DFT results

[ωB97X-D3(BJ)] gas-phase oxidative addition Ir(EtCp)(CO) + CH3CH2I → Ir(C2H5)(EtCp)I(CO): Hirshfeld charge q_Ir in reactant 1 = 0.02 e, C–I interatomic distance for the bond undergoing reaction in the second reactant = 2.13 Å, Mayer bond index for the C-I bond that reacts in the second reactant = 1.03, Hirshfeld partial charge on C at the reaction site of the second reactant = -0.08 e
[ωB97X-D3(BJ)] Ir(CH2CHCH2)(CO)3 + CH3OH → IrH(CH2CHCH2)(CH3O)(CO)3 (gas phase, oxidative addition): Hirshfeld charge q_Ir in reactant 1 = 0.07 e, O–H interatomic distance for the bond undergoing reaction in the second reactant = 0.96 Å, Mayer bond index for the O-H bond that reacts in the second reactant = 0.98, q_Hirshfeld(O) in reactant 2 = -0.26 e